Simulation summary

We ran r2SCAN+rVV10 on isolated H adatom on an unsupported TiS3 monolayer (remark: depends on the cell's size; a carrier spreads over the cell; the same atoms are lower as another defect; not checked against measurements) and found that its binding energy of the free neutral atom to the sheet (positive if bound) is 1.56 eV.